Calculations on a-Al2O3/a-Si3N4 interface with a nearby nitrogen vacancy (1.2 Å deep in the a-Si3N4 layer measured from interface 2, bonded to 3 Si) with DFT-HSE06 (remark: one site in one model; the defect moves or rebonds away from this site; this method missed its lab check) yield a (+1/-1) charge transition level above the a-Si3N4 VBM of 2.31 eV, a trap depth below the conduction band of amorphous Si3N4, +1/-1 transition of 2.14 eV, a (+1/-1) charge transition level above the a-Al2O3 VBM of 4.44 eV and a trap depth below the conduction band of amorphous Al2O3, +1/-1 transition of 0.99 eV.

With DFT-r2SCAN, we obtain for an O atom (bonded to 1 Ga and 2 Zn; 3.72 Å from the defect) at interstitial H (charge +1; as a hydroxyl; nearest metals Ga at 2.4 Å, Ga at 2.5 Å, Zn at 2.6 Å, Zn at 2.7 Å and Ga at 2.9 Å) in amorphous indium gallium zinc oxide with an atomic ratio of In:Ga:Zn = 1:3:6 (remark: not checked against measurements; a learned potential made the glass; without the cell's charged background, about 0.2 eV higher per unit of positive charge; with the core hole its sign may differ) an initial-state chemical shift of the O 1s binding energy from its mean in the defect-free film of 0.15 eV and an initial-state ΔBE(O 1s) vs. the same atom without the defect of 0.11 eV.

With DFT-r2SCAN, we obtain for an O atom (bonded to 2 In and 2 Zn; 3.74 Å from the defect) at interstitial H (charge -1; as a hydroxyl; nearest metals In at 2.5 Å, In at 2.7 Å, In at 2.8 Å, In at 2.8 Å and In at 3.1 Å) in amorphous In-Zn mixed oxide with a molar In-to-Zn ratio of 1:1 (remark: not checked against measurements; a learned potential made the glass; it may ionize in a larger cell; metals trap two of the electrons, and in HSE06 such forms are almost never as stable as charge +1; without the cell's charged background, about 0.2 eV higher per unit of positive charge; with the core hole its sign may differ) an initial-state chemical shift of the O 1s binding energy from its mean in the defect-free film of -0.48 eV and an initial-state ΔBE(O 1s) vs. the same atom without the defect of -0.19 eV.

With r²SCAN on HSE06 geometries, we obtain for the point defect Pd_{Ga} in wurtzite gallium(III) nitride (P63mc) (charge 0, spin 3/2, about C3v symmetry, nucleus: Ga with 4 N at 1.95 to 1.96 Å, 5.18 Å from the atom with the most spin) a nuclear quadrupole coupling constant (NQCC) of gallium-69 of 3.42 MHz and a local spin population from Voronoi analysis of 0.000 electrons.

Calculations on solid Cr(py)(CO)3 (molecular crystal, sp. gr. P21/c, Z(primitive) = 4) with rev-vdW-DF2 (remark: this method missed its lab check on differences between like compounds; melting and decomposition are ignored; this method overstates metal-organics' vapor pressures, on average over tenfold; this functional's sublimation energies depend on the pseudopotentials) yield a log10 of the vapor pressure in Pa at 25 °C of -0.6, a log10 of the vapor pressure in Pa at 75 °C of 1.8, a log10 of the vapor pressure in Pa at 125 °C of 3.5 and a T_subl at p_sat = 1 Torr of 357 K.

Calculations on the Si_{C}–B_{C} pair in 4H-silicon carbide (P63mc) (global-minimum configuration found for each charge state) with DD-r²SCAN (remark: not checked against measurements) yield a lowest principal value of the force dipole tensor at defect charge q = -1, Fermi level at the top of the valence band (positive when it dilates the crystal) of 28.1 eV, an intermediate principal component of the defect elastic dipole in charge state -1, Fermi energy at the valence-band maximum, positive for a defect that expands the host of 29.5 eV and a largest elastic dipole eigenvalue at charge -1, Fermi energy at the valence-band maximum (positive if the lattice expands) of 34.1 eV.

With rev-vdW-DF2, we obtain for the reaction Ni(CH2CHCH2)(Cp)* → Ni(CH2CHCH)(Cp)* + H* on Si-terminated NiSi2(111) precovered with 5.2 CH2CHCH2 per nm² (1.15 nm² cell) (remark: this method missed its lab check on clean surfaces' barriers; the layer has a lower arrangement that the search missed; the surface itself rearranges; counts from the reactant's rearranged layer; the top may be too high, as its layer is in a higher form than the reactant's; the search may have missed a lower arrangement of the layer; it binds differently on the clean surface) a transition-state destabilization relative to the clean surface, both energies referenced to the gas (positive = less stable) of 1.82 eV.

With r²SCAN+rVV10, we obtain for a shorted capacitor of tetragonal (P42/nmc) HfO2 (100) between RuAl(110) electrodes (8 cation planes thick, clamped to the polar phase's lattice, pseudocubic indices, fourfold axis in the plane along the polar phase's long axis, CsCl-type RuAl strained to fit the film, abrupt single-domain model) (remark: the same calculation in HSE06 missed its lab check; the film's middle turned polar) a (φn,top + φn,bottom)/2 of 1.53 eV and a hole barrier height averaged over both interfaces of 3.45 eV.

Calculations on the reaction O-H* + O-AlMe(OiPr)* → (O)2Al(OiPr)* + CH4 (later ligand exchange; following O-H* + AlMe2(OiPr) → O-AlMe(OiPr)* + CH4; the grafted Al is bonded to one O and one OH of the surface) on monoclinic HfO2(-111) ALD starting surface with 2.3 terminal hydroxyls and 2.3 bridging hydroxyls (OH) per nm² (A = 1.31 nm² per surface cell) with ωB97M-V//r²SCAN+rVV10 (remark: not checked against measurements) yield a ΔE to the non-interacting products (reaction energy) of 1.01 eV, a reaction energy to the adsorbed products, before desorption of 0.79 eV and an E_des (product) of 0.23 eV.

With transition-state theory on r²SCAN+rVV10, we obtain for the reaction Si-CH3 + H2S → Si-SH + CH4 of one molecule with one Si-CH3 bond in organosilicate glass (SiCOH) with CH3/Si = 1 (Si22C22O33H66 model) (attack on Si bonded to 3 O and 1 C, cleaving one typical 1.85 Å bond to C that carries 3 H and 1 Si, at 110°, 111° and 112° to that bond) (remark: not checked against measurements; the glass is a bond-switching model; may be several orders of magnitude too high; no tunnelling or back reaction) a log₁₀ of the elementary-step rate constant in s⁻¹ once the molecule has reached the bond, at 25 °C of -32.4 and a log₁₀ k_eff (effective rate per bond in s⁻¹, equilibrium with 1 bar gas, 25 °C) of -33.3.

Calculations on an O atom (bonded to 2 In and 1 Ga; to 2 In, 1 Ga and 1 Zn without the defect; 3.07 Å from the defect) at an O vacancy (charge +2; the missing O was bonded to 2 Ga and 1 Zn; nearest metals Zn at 2.0 Å, Ga at 2.4 Å, Ga at 3.0 Å, Zn at 3.5 Å and In at 3.6 Å) in amorphous indium gallium zinc oxide with an atomic ratio of In:Ga:Zn = 1:4:1 with DFT-r2SCAN (remark: such values missed their lab check; a learned potential made the glass) yield a ¹⁷O quadrupolar coupling constant C_Q of 4.12 MHz and a quadrupolar asymmetry of 0.11.

Calculations on an Y atom dissolved interstitially in amorphous Zr2Al2O7 (midgap Fermi level) with r²SCAN+rVV10 on r²SCAN geometries (remark: not checked against measurements; a learned potential made the glass) yield a most stable charge state of 3 e.

Calculations on HF-mediated Ti–O bond scission in the TiO2 model cluster Ti(OH)3-OTi(OH)3 in water (1 further explicit water, [etchant] = 1 M, path with the metal binding the incoming group first) with PBE0-D3(BJ)/SMD//B3LYP-D4 (remark: this method missed its lab check; includes the metal's uptake of water; the metal may hold too few waters; forms with a further bridge, which can be much lower, were left out) yield a reactant-complex free energy at 25 °C, referenced to the free reactants of 6.2 kJ/mol, a Gibbs free energy change from the separated reactants to the bond-intact intermediate bearing a new non-water ligand on the metal center at 25 °C of -22.4 kJ/mol, a ΔG(isolated reactants → transition state 2) for cleavage of the Ti–O bond at 25 °C of 34.0 kJ/mol and a ΔG of the product complex vs. separated reactants (25 °C) of 5.0 kJ/mol.

Calculations on the gas-phase dissociative electron attachment e⁻ + FeCpMe(CO)2 → FeMe(CO)2⁻ + Cp with PBE0-D3(BJ)//ωB97X-D3(BJ) (remark: not checked against measurements; the double hybrid and the other functionals disagree) yield a thermochemical threshold at 0 K of 1.71 eV.

With DFT-r2SCAN, we obtain for indium(III) arsenide (F-43m) (under (110)[001] shear, all other stress components relaxed) (remark: this method missed its lab check) a τ_ideal (true shear stress, first peak) of 9.24 GPa and a theoretical strength as a fraction of the shear modulus (τth/μ) of 0.240.

With r²SCAN on HSE06 geometries, we obtain for Mg on Zr's site next to Si on Zr's site in monoclinic ZrO2 (P21/c) (charge -1, spin 1/2, about C1 symmetry, nucleus: O with 3 Zr at 2.06 to 2.18 Å, 2.51 Å from the atom with the most spin) (remark: this charge is never the stable one; in a test radical the isotropic part was over 25% off the all-electron value) an isotropic ¹⁷O HFCC of -21.5 MHz and an anisotropic ¹⁷O hyperfine coupling constant b (A∥ = a + 2b) of -17.0 MHz.

Calculations on the reaction CCHCHCHCC* → CCHCHCHC* + C* on Si-terminated TiSi(210) (axes b < c < a) with harmonic transition-state theory on optB88-vdW//rev-vdW-DF2 (remark: the same calculation in rev-vdW-DF2 missed its lab check on barriers) yield a log10(kf/s⁻¹) at 200 °C of 0.7, a log10(kf/s⁻¹) at 300 °C of 2.9 and a log10(kf/s⁻¹) at 400 °C of 4.4.

Calculations on an ordered monolayer of the carboxylic acid C7H6O2 (R-COOH → RCOO* + H*, R = phenyl, H* on a surface anion) on bare (1-102) surface of α-Al2O3 (surface density 4.11 molecules per nm², 2 in each cell) with rev-vdW-DF2 (remark: this kind of calculation missed its lab check) yield a height of the monolayer's topmost atom above that of the uncoated surface, excluding hydrogen atoms of 5.8 angstrom.

With RPBE//r²SCAN+rVV10, we obtain for the reaction 1/2 Br2(g) → Br(surface) on Br-covered Ag(111) at a coverage of 1.2 Br atoms/nm², starting from the clean surface (surface area of 0.86 nm² per cell) (remark: r2SCAN+rVV10 missed its lab check) an avg. reaction energy, zero to current coverage of -1.08 eV.

With r²SCAN + Kubo-Greenwood on PBEsol geometries, we obtain for fluorine atoms randomly occupying molybdenum lattice sites in trimolybdenum silicide (Pm-3n) (Mo-site fraction 8%, overall site fraction 6.2/100, no phonons, direction-averaged) (remark: many defects may have changed form on relaxing) a ρ0 of 107 μΩ·cm and a residual resistivity per unit defect concentration of 17 μΩ cm per % of sites.

With DFT-r2SCAN, we obtain for a Ga atom (bonded to 4 O; to 5 O without the defect; 3.45 Å from the defect) at interstitial H (charge -1; as a hydroxyl; nearest metals Zn at 2.3 Å, Zn at 2.4 Å, Ga at 2.6 Å, Zn at 2.8 Å and Ga at 3.1 Å) in amorphous In-Ga-Zn oxide (In:Ga:Zn = 1:2:1) (remark: such values missed their lab check; a learned potential made the glass; metals trap two of the electrons, and in HSE06 such forms are almost never as stable as charge +1) a gallium-71 quadrupolar coupling C_Q of 8.7 MHz and a quadrupolar asymmetry of 0.56.

With RPBE//rev-vdW-DF2, we obtain for SiH3SiH2SiH2(ads) → SiH3SiH2(ads) + SiH2(ads) on mixed-terminated (Co/Si) CoSi2(110) (remark: not checked against measurements; a bond is so stretched that an adsorbate may be little more than its pieces) a ΔEr (each adsorbed species calculated separately) of -0.50 eV.

With rev-vdW-DF2, we obtain for a bilayer of BiTeCl (Te-Bi-Cl from the bottom) sliding from AbC AbC to AbC BcA stacking (anion positions in capital letters, lowest atomic plane first) (remark: not checked against measurements; sensitive to the choice of valence shells) an interlayer binding energy (AbC AbC stacking) of 13.78 meV/Å², a barrier to interlayer sliding from the AbC AbC stacking order of 24.69 meV per unit cell, a sliding barrier per unit area out of AbC AbC stacking of 1.578 meV/Å², a sliding barrier relative to AbC BcA stacking of 17.38 meV per unit cell and an ideal interlayer shear strength for sliding from AbC AbC stacking of 319 MPa.

With DFT-r2SCAN, we obtain for an O atom (bonded to 3 In and 1 Ga; 2.59 Å from the defect) at an O vacancy (charge 0; the missing O was bonded to 2 In and 2 Ga; nearest metals In at 1.8 Å, Ga at 1.8 Å, In at 2.1 Å, Ga at 2.3 Å and Ga at 3.7 Å) in amorphous In-Ga oxide (In:Ga = 2:1) (remark: not checked against measurements; a learned potential made the glass; with the core hole its sign may differ) an initial-state chemical shift of the O 1s binding energy from its mean in the defect-free film of 0.00 eV and an initial-state ΔBE(O 1s) vs. the same atom without the defect of -0.07 eV.

With B3LYP-D4/C-PCM, we obtain for HF-mediated Ga–As bond scission in the GaAs model cluster Ga(OH)2(H2O)-AsH2 in water (6 additional explicit water molecules, 1 M etchant, pathway in which the metal first binds the incoming group) (remark: this method missed its lab check; the metal has fewer neighbors than in many solids, so may react far more easily than its film; the metal may hold too few waters; ωB97M-V's barriers on metals are below measured ones) a Gibbs free energy at 25 °C of the upper point relative to the lower point (points taken from the ωB97M-V barrier) of 70.3 kJ/mol.

With LAK ΔSCF on r²SCAN geometries, we obtain for an O atom (of a hydroxyl; neighbours Ga at 2.08 Å (which has 6 O), Zn at 2.08 Å (3 O), Ga at 2.18 Å (5 O); H at 0.997 Å; 1.0 Å from the defect) at interstitial H (charge -1; as a hydroxyl; nearest metals Zn at 2.2 Å, Ga at 2.6 Å, Ga at 2.7 Å, Ga at 2.8 Å and Ga at 2.9 Å) in amorphous Ga-Zn mixed oxide with a molar Ga-to-Zn ratio of 5:1 (remark: a learned potential made the glass; metals trap two of the electrons; includes a lasting rearrangement of the glass; without the cell's charged background, about 0.2 eV higher per unit of positive charge) an O 1s core-level shift (CLS) from the mean O binding energy in the pristine film of 0.42 eV.

With HSE06 on r²SCAN geometries, we obtain for a Ga atom (bonded to 4 O; 3.20 Å from the defect) at interstitial H (charge +1; as a hydroxyl; nearest metals Ga at 2.4 Å, Zn at 2.4 Å, Zn at 2.5 Å, Ga at 2.6 Å and Zn at 2.7 Å) in amorphous Ga-Zn mixed oxide with a molar Ga-to-Zn ratio of 1:5 (remark: such values missed their lab check; a learned potential made the glass) a gallium-71 quadrupolar coupling C_Q of -14.9 MHz.

Calculations on the elementary step SiH2Cl2* → SiHCl2* + H* on the Cl-precovered (8.8 per nm²) Si-terminated RhSi(011) surface of MnP type, axes b < a < c (in-plane cell area 1.58 nm²) with RPBE//rev-vdW-DF2 (remark: it binds differently on the clean surface) yield a transition-state destabilization relative to the clean surface, both energies referenced to the gas (positive = less stable) of 1.93 eV.

Calculations on interstitial O in wurtzite ZnO (P63mc) (net spin 1 μB at charge +1 and 0 μB at charge 0) with DFT-HSE06 (remark: such energies were too low in their lab check) yield a vertical PL energy, conduction band electron captured by the defect at q = +1 of 0.58 eV and a vertical photoionization energy for hole emission from charge state +1 of 1.96 eV.

With RPBE//rev-vdW-DF2, we obtain for the reaction RhCl(PF3)2* → RhCl(PF3)* + PF3* on Rh(211) (remark: a bond is so stretched that an adsorbate may be little more than its pieces; it probably has a faster way to split; no saddle, as the path falls straight to the products) a barrier along the proposed path, relative to the adsorbed reactant of 0.23 eV.

Calculations on the reactant complex of the gas-phase protolysis NbH3Cp2 + HCOOH → NbH2(HCOO)Cp2 + H2 (2S+1 = 1) with ωB97M-V//ωB97X-D3(BJ) (remark: not checked against measurements) yield a 298 K enthalpy referenced to the isolated reactants of -36.5 kJ/mol.

With DFT (LDA), we obtain for tetragonal (P42/nmc) HfO2 with Sr on 3.12% of the cation sites and W on 3.12% of the cation sites (stress-free, one quasi-random Hf30SrWO64 cell) (remark: not checked against measurements; the tetragonal cell is distorted, and is tetragonal only on average) a smallest pseudocubic lattice constant of 5.039 angstrom, an intermediate pseudocubic lattice parameter of 5.048 angstrom and a long-axis lattice parameter of the pseudocubic cell of 5.093 angstrom.